Simulation summary

Q: What does LDA give for Fe4BP2 (space group No. 140) (compare: mixture)?
A: The theoretical Kohn–Sham gap in the local-density approximation (LDA) is 0.00 eV.

Q: What does LDA give for UNi2P2 (space group No. 139) (compare: structure)?
A: The theoretical Kohn–Sham gap in the local-density approximation (LDA) is 0.00 eV.

Q: What does LDA give for SrNi7Al8 (space group R3m) (compare: mixture)?
A: The theoretical Kohn–Sham gap in the local-density approximation (LDA) is 0.00 eV.